{"formula": "ordered Hf₀.₅Zr₀.₅O₂", "sg": "I4₁md", "xc": "DFT-r2SCAN", "remark": "without LO-TO splitting", "top optical phonon [cm-1]": 724}
{"formula": "YScSe3", "sg": "R3", "xc": "r2SCAN+rVV10", "vibrational free energy (50 K) [meV/atom]": 27, "vibrational free energy (100 K) [meV/atom]": 23, "vibrational free energy (200 K) [meV/atom]": 2, "vibrational free energy (298 K) [meV/atom]": -30, "vibrational free energy (600 K) [meV/atom]": -171, "vibrational free energy (1000 K) [meV/atom]": -418}
{"formula": "SrCaGe2N4", "sg": "I-4", "xc": "DFT-r2SCAN", "remark": "signs depend on the cell's orientation", "ions' part of the Pockels coefficient (r63) [pm/V]": -1.94, "ions' part of the Pockels coefficient (r41) [pm/V]": -0.76, "ions' part of the Pockels coefficient (r51) [pm/V]": 0.20, "ions' part of the Pockels coefficient (r13) [pm/V]": 0.04}
{"formula": "Sr₂ScAlS₅", "sg": "Cmc2₁", "case": "holes in the valence band", "xc": "r2SCAN + spin-orbit coupling", "Seebeck coefficient at 900 K (doping 1e+18 per cm³) [μV/K]": 758, "Seebeck coefficient at 900 K (doping 1e+19 per cm³) [μV/K]": 560, "Seebeck coefficient at 900 K (doping 1e+20 per cm³) [μV/K]": 364, "Seebeck coefficient at 900 K (doping 1e+21 per cm³) [μV/K]": 185}
{"formula": "MnPtO₄", "sg": "Cmmm", "xc": "r2SCAN+U", "volume [Å³/atom]": 10.2}
{"formula": "La2ZnMnO6", "sg": "C2/m", "xc": "r2SCAN+U", "nearest neighbours (Mn–O) [Å]": 1.90, "nearest neighbours (Zn–O) [Å]": 2.06, "nearest neighbours (La–O) [Å]": 2.39}
{"formula": "ordered Mg₀.₇₅Cd₀.₂₅S", "sg": "P4̄3m", "xc": "DFT-r2SCAN", "remark": "signs depend on the cell's orientation", "piezoelectric strain coefficient (d14) [pC/N]": 10.0}
{"formula": "CaAuSb", "sg": "P6₃/mmc", "xc": "DFT-r2SCAN", "remark": "has imaginary modes", "most imaginary phonon frequency [cm-1]": -39}
{"formula": "PrB₂C₂", "sg": "P4/mbm", "xc": "DFT-r2SCAN", "resistivity rise at 300 K [% per K]": 0.48, "resistivity at 77 K [μΩ cm]": 1.4, "resistivity of 8nm wire along best of three axes at 300 K [μΩ cm]": 33, "current weighted mean free path at 300 K [nm]": 11, "Drude lifetime at 300 K [fs]": 12, "electronic thermal conductivity by Wiedemann Franz at 300 K [W/(m K)]": 47}
{"formula": "ZnInGaO₄", "sg": "R3m", "case": "gallium 2p3/2 core state", "xc": "DFT-HSE06", "binding energy from the valence band top [eV]": 1112.28}
{"formula": "YWN₃", "sg": "P2₁/m", "xc": "DFT-r2SCAN", "vibrational free energy (50 K) [meV/atom]": 73, "vibrational free energy (100 K) [meV/atom]": 71, "vibrational free energy (200 K) [meV/atom]": 61, "vibrational free energy (298 K) [meV/atom]": 45, "vibrational free energy (600 K) [meV/atom]": -41, "vibrational free energy (1000 K) [meV/atom]": -209}
{"formula": "Na₅Tb₄Si₄O₁₆F", "sg": "I4̄", "xc": "DFT-r2SCAN", "rms displacement at 298 K (O, c) [Å]": 0.092, "rms displacement at 298 K (O, perpendicular to c) [Å]": 0.089, "rms displacement at 298 K (F, c) [Å]": 0.120, "rms displacement at 298 K (F, perpendicular to c) [Å]": 0.092}
{"formula": "Mg₂NiO₃", "sg": "P3̄m1", "xc": "r2SCAN+U", "rms displacement at 298 K (Mg, c) [Å]": 0.064, "rms displacement at 298 K (Mg, perpendicular to c) [Å]": 0.063, "rms displacement at 298 K (Ni, c) [Å]": 0.058, "rms displacement at 298 K (Ni, perpendicular to c) [Å]": 0.059, "rms displacement at 298 K (O, c) [Å]": 0.064, "rms displacement at 298 K (O, perpendicular to c) [Å]": 0.064}
{"formula": "SrCaSn₂O₆", "sg": "Pmn2₁", "xc": "DFT-r2SCAN", "isochoric specific heat at 298 K [J/(g K)]": 0.432}
{"formula": "Cu2InBS4", "sg": "I-4", "xc": "DFT-r2SCAN", "isochoric specific heat at 298 K [J/(g K)]": 0.447}
{"formula": "V4O5(AsO4)2", "sg": "P1", "xc": "r2SCAN and HSE06", "highest polar longitudinal frequency [cm-1]": 960}